GGA-PBEsol run on (Dy, Ta) co-doped rutile TiO2 with 1 Dy and 1 Ta on Ti sites in 8 formula units, lowest-energy configuration in the search, zero-stress geometry, symmetry Cm, a ≤ b along the parent rutile axes (remark: not checked against measurements) finished: cell length a = 4.704 angstrom, b lattice parameter = 4.704 angstrom, cell length c = 3.027 angstrom, V per formula unit = 33.47 Å³, maximum deviation from 90° of the angles between lattice vectors = 2.1 degrees
LAK on r2SCAN geometries run on amorphous In-Ga-O with In:Ga = 1:2, O atom (bonded to 2 In and 1 Ga; 3.95 Å from the defect) at interstitial H (charge +1; as a hydroxyl; nearest metals Ga at 2.3 Å, In at 2.5 Å, In at 2.5 Å, Ga at 2.7 Å and Ga at 2.9 Å) (remark: such values missed their lab check; a learned potential made the glass) finished: C_Q(¹⁷O) = 2.92 MHz
HSE06 on r2SCAN geometries run on amorphous In-Ga-O with In:Ga = 1:5, In atom (neighbours O at 2.08, 2.11, 2.15, 2.19 and 2.44 Å; nearest metal Ga at 3.15 Å; 4.59 Å from the defect) at an O vacancy (charge +1; the missing O was bonded to 4 Ga; nearest metals Ga at 1.9 Å, Ga at 2.1 Å, Ga at 2.4 Å, Ga at 2.4 Å and Ga at 3.2 Å) (remark: not checked against measurements; a learned potential made the glass; this method's Ga and In couplings were 30 to 70% too small in two measured radicals; the isotropic part lacks core polarization; this form is never the stable one in HSE06) finished: ¹¹⁵In isotropic hyperfine coupling constant = 223 MHz, principal ¹¹⁵In hyperfine coupling constant of least magnitude = 219 MHz, ¹¹⁵In A-tensor principal value (middle by absolute value) = 219 MHz, largest-magnitude eigenvalue of the In-115 hyperfine matrix = 232 MHz
r2SCAN with HSE06 band edges run on Pb2ZrTiO6 (R3m), F on O's site, on the 9b site with 1 Ti + 1 Zr neighbours at a mean 2.05 Å, with the pure elements as reservoirs (remark: not converged with the cell's size; not checked against measurements) finished: formation energy with the Fermi level at midgap = -1.40 eV, stable charge state q at midgap EF = 1 e
harmonic transition-state theory on optB88-vdW//rev-vdW-DF2 run on reaction Ru(EtCp)(dmpd)* + O* → Ru(EtCp)* + CH3C(CH2)CHC(CH3)CH2O* on Ru(0001), dmpd: 2,4-dimethylpentadienyl (remark: the same calculation in rev-vdW-DF2 missed its lab check on barriers; an adsorbed state has a lower form, perhaps behind a barrier; the path may rise further; a lower path, on which other bonds change too, may exist; only an estimate, as no saddle converged) finished: log10 k_fwd (s⁻¹ per site, unit coverages) at 200 °C = -1.2, log10 k_fwd (s⁻¹ per site, unit coverages) at 300 °C = 1.1, log10 k_fwd (s⁻¹ per site, unit coverages) at 400 °C = 2.7
r2SCAN+rVV10 run on Hf0.5Zr0.5O2:Ti (6.25 cat%) in the monoclinic P21/c phase, on a (001) polar-phase template at -1% epitaxial strain, in its own energetically favored orientation, one Hf15Zr15Ti2O64 quasirandom configuration finished: effective coordination number around O = 3.4, average length of bonds to O = 2.115 angstrom
RPBE-D3//r2SCAN+rVV10 run on GaF3 adsorbed on α-cristobalite SiO2(101) with 4.9 single silanols per nm², coverage 0.61 per nm², intact (remark: the same calculation in r2SCAN+rVV10 missed its lab check) finished: energy of adsorption, negative when adsorption is favorable = -1.24 eV
scalar-relativistic r2SCAN run on isolated neutral H–S diatomic system, most stable electronic state found within the spin-unrestricted approach finished: net number of unpaired electrons at 0.05 Å = 1, net number of unpaired electrons at 0.07 Å = 1, net number of unpaired electrons at 0.1 Å = 1, net number of unpaired electrons at 0.125 Å = 1, net number of unpaired electrons at 0.15 Å = 1, net number of unpaired electrons at 0.2 Å = 1
r²SCAN run on 2H-tungsten(IV) selenide, (N_Se–V_Se) defect complex, 2H structure, lattice parameters fixed at measured values, net charge -1 (remark: the ground state's spin is unsure) finished: atoms-in-molecules (AIM) charge of one selenium atom 5.3 Å from the defect's center = -0.58 e
GGA-PBEsol run on Hf0.5Zr0.5O2:Lu (Pca2₁, 6.25% cation-site substitution, 1.56% of O sites vacant for charge balance), (001) film, equibiaxial strain +2%, one SQS realization, cell contents Hf15Zr15Lu2O63 (remark: not checked against measurements) finished: a-axis lattice parameter = 5.353 angstrom, unit-cell parameter b = 5.146 angstrom, c-axis length = 5.018 angstrom
RPBE + dilute-defect thermodynamics run on Al3V (I4/mmm), Al on V's site, D022 structure (remark: not checked against measurements) finished: effective formation energy at 300 °C in the stoichiometric crystal = 1.85 eV, apparent defect formation energy at 300 °C, 0.2 at.% excess Al = 0.29 eV, apparent defect formation energy at 300 °C, 0.2 at.% excess V = 3.02 eV
ωB97M-V//ωB97X-D3(BJ) run on gas-phase dissociative ionization e⁻ + ZnEt(NHtBu) → Zn(NHtBu)⁺ + C2H5 + 2 e⁻ (remark: not checked against measurements) finished: thermochemical onset at 0 K = 10.40 eV